Simulation summary

crystal; space group; functional; electron effective mass m* [m_e]
ZnFeSn2O6; P1; r2SCAN+U; 0.26
cubic barium terbium tantalum oxide (Ba₂TbTaO₆); Fm3̄m; r²SCAN; 0.64
cubic thallium bismuth neptunium oxide (Tl₂BiNpO₆); Fm3̄m; r²SCAN; 25.00
tetragonal Ag1 Cd1 Cu1 S4 Si1; I4̄; r²SCAN; 0.23
monoclinic C₄H₄CdCl₂N₆; C2/c; r2SCAN+rVV10; 6.50
rhombohedral thallium samarium sulfide (TlSmS₂); R3̄m; r2SCAN+rVV10; 0.86
trigonal potassium silver hafnium chloride (KAgHfCl₆); P3̄1c; r2SCAN+rVV10; 5.10
cubic Cl1 Na6 O5 P1; F4̄3m; r²SCAN; 0.48
monoclinic Mg1 O8 P2 Sn1; C2/m; r²SCAN; 0.59
trigonal copper scandium indium oxide (Cu₂ScInO₄); P3̄m1; r²SCAN; 0.55
Li2MnTiO4; I-4m2; r2SCAN+U; 0.95
cubic GeV₄S₈; -; r²SCAN; 0.93